Calculated properties

## ZrB$_2$ (space group #191), AlB2-type structure, in shear on (11-22) along [-1-123], other stresses relaxed
r²SCAN results
strain along the plane normal under 42% shear: 10.9 %

## RuAl (space group #221), in shear on (123) along [-1-11], other stresses relaxed
r²SCAN results
strain along the plane normal under 1.4% shear: 0.1 %
strain along the plane normal under 3.5% shear: 0.3 %
strain along the plane normal under 7% shear: 0.7 %
strain along the plane normal under 10.5% shear: 1.2 %
strain along the plane normal under 14% shear: 1.8 %
strain along the plane normal under 17.5% shear: 2.4 %